BaSrRu2O6 in Imm2, -0.75% uniaxial strain along [001] by HSE06 hybrid DFT => calculated bandgap 0.00 eV
Na1 S1 Se1 Y1 in R3m, no. 160 by HSE06 hybrid DFT => calculated bandgap 2.91 eV